Calculated properties

[HISS] Pd₂Sn₃ in P6₃/mmc, hexagonal: computed band gap = 0.0 eV
[PBE0] Zn₂SbPI₂ in Pm, monoclinic: computed band gap = 1.4 eV
[DFT (PBEsol)] ordered Cd₀.₈Zn₀.₂S₀.₂Te₀.₈ in R3m, rhombohedral, (112̄0) facet, 8.9 Å film: computed band gap = 1.4 eV
[optB86b-vdW] LaPtAuSi₂ in P4/nmm, tetragonal, (100) facet, 12.9 Å film: computed band gap = 0.0 eV
[HSE06 hybrid DFT] Zr6PtPd in I4/mmm, (100) surface, 11.7 Å film: computed band gap = 0.0 eV
[r2SCAN meta-GGA] GaAlS₃ in Pnma, orthorhombic: computed band gap = 3.2 eV
[HSE06 hybrid DFT] WN in Pm-3m, (110) surface, 12.5 Å film: computed band gap = 0.0 eV
[SCAN] CaBiAsO₆ in P312, trigonal: computed band gap = 2.0 eV
[HISS] La₂InGe in Amm2, orthorhombic, (010) facet, 13.9 Å film: computed band gap = 0.0 eV
[r2SCAN meta-GGA] BaCaZn in I4mm, (110) surface, 13.6 Å film: computed band gap = 0.0 eV
[optB88-vdW] ordered HgSe₀.₅Te₀.₅ in Pmn2₁, orthorhombic: computed band gap = 0.0 eV
[BEEF-vdW] CuP₄, (010)-cut slab, about 7 Å thick, with Sb for the outermost P: computed band gap = 0.0 eV
[HSE06 hybrid DFT] In3BiSe in P21/m, (100) surface, 6.5 Å film: computed band gap = 0.0 eV
[MGGAC] iron (Fe) in P6/mmm, hexagonal, (112̄0) facet, 3.8 Å film: computed band gap = 0.0 eV; vs observed: bulk Fe (phase not stated): band gap 0 eV (a metal, no gap)
[r2SCAN meta-GGA] BaPt₂Ga₂, (100)-cut slab, about 9 Å thick, with Al for the outermost Ga: computed band gap = 0.0 eV
[HISS] BaPdCl₄ in Pbcn, orthorhombic: computed band gap = 4.0 eV